First-principles data

atomic H adsorbed on bare NiAl(110), coverage 1.08 per nm²
functional: r2SCAN+rVV10
shortest H_ads–Ni_surf bond distance: 1.68 angstrom

SiH(NMe2)3 adsorbed on bare Ni(111), associative (non-dissociative) adsorption at 1.20 nm⁻²
functional: rev-vdW-DF2
remark: at best metastable, as a reacted form is lower in r2SCAN+rVV10
shortest H_ads–Ni_surf bond distance: 1.63 angstrom